Computed values

[DFT (r2SCAN)] VSb2Se4 (space group No. 12), Va_V^0 (site 2 of 2), simulation box of 28 atoms: calculated widest gap near the Fermi level = 0.269 eV, calculated gap between filled and empty levels = 0.000 eV
[DD-r2SCANH] ZnTe (space group No. 166), v_Te^0, simulation box of 28 atoms: calculated widest gap near the Fermi level = 2.151 eV, calculated gap between filled and empty levels = 2.151 eV; vs measured: undoped ZnTe (sphalerite, F-43m): band gap = 2.2 eV
[TPSS] wurtzite AlAs, Al_i^0, simulation box of 48 atoms: calculated widest gap near the Fermi level = 0.988 eV, calculated gap between filled and empty levels = 0.000 eV; vs measured: undoped AlAs (cubic, F-43m): band gap = 2.16 eV (indirect)
[HSE06+D3(BJ)] In8Te2Se3S3 (space group No. 6), v_In^0 (site 4 of 8), simulation box of 32 atoms: calculated widest gap near the Fermi level = 1.282 eV, calculated gap between filled and empty levels = 0.000 eV
[DFT (PBEsol)] Al6AsSb5 (space group No. 8) (remark: doubtful: it relaxed to a cell whose proportions differ from the given one's by over 8%): calculated widest gap near the Fermi level = 0.838 eV, calculated gap between filled and empty levels = 0.838 eV
[hybrid DFT (HSE06)] NaGaGeO4 (space group No. 82): calculated widest gap near the Fermi level = 5.202 eV, calculated gap between filled and empty levels = 5.202 eV
[HSE12s] gamma-InSe (space group R3m), Sn substituting for Se (site 2 of 2), 1 in 14: calculated widest gap near the Fermi level = 0.543 eV, calculated gap between filled and empty levels = 0.543 eV, net spin moment of the cell = 0.000 μB, largest spin moment on one atom = 0.000 μB; vs measured: undoped InSe (γ, R3m): band gap = 1.25 eV (single crystal, 298 K, PL peak energy, exfoliated multilayer flake about 20 nm thick, photoluminescence)
[HISS] stannite-type Cu2CdSiTe4: calculated widest gap near the Fermi level = 1.728 eV, calculated gap between filled and empty levels = 1.728 eV
[SCAN0] Cd4Hg2Se3Te3 (space group No. 156): calculated widest gap near the Fermi level = 1.072 eV, calculated gap between filled and empty levels = 1.072 eV
[LC-ωPBE] In2Al3P2As3 (space group No. 5), As_Al^0 (site 2 of 2), simulation box of 30 atoms: calculated widest gap near the Fermi level = 4.660 eV, calculated gap between filled and empty levels = 4.660 eV
[DFT (PBEsol)] Al5P2Sb3 (space group I-4m2): calculated widest gap near the Fermi level = 0.617 eV, calculated gap between filled and empty levels = 0.617 eV
[hybrid DFT (HSE06)] Rb2NiBr5 (space group No. 107), Cs_Rb, substituted fraction x = 1/8 (remark: doubtful): calculated widest gap near the Fermi level = 1.072 eV
[DD-PBE0] Cs3YF6 (space group P-1), neutral Kr interstitial, 30-atom cell: calculated widest gap near the Fermi level = 11.28 eV, calculated gap between filled and empty levels = 11.28 eV
[hybrid DFT (HSE06)] InGa5Al2P8 (space group No. 6), Al_Ga^0 (site 1 of 5), simulation box of 32 atoms: calculated widest gap near the Fermi level = 2.184 eV, calculated gap between filled and empty levels = 2.184 eV
[optB88-vdW] CdHgZn2Se4 (space group No. 6), Al_Hg, substituted fraction x = 1/4: calculated widest gap near the Fermi level = 0.540 eV, calculated gap between filled and empty levels = 0.000 eV
[DSH] Mg3CdZn4S8 (space group No. 156), v_Mg^0 (site 2 of 3), simulation box of 64 atoms: calculated widest gap near the Fermi level = 2.358 eV, calculated gap between filled and empty levels = 0.691 eV, net spin moment of the cell = 2 μB, largest spin moment on one atom = 0.431 μB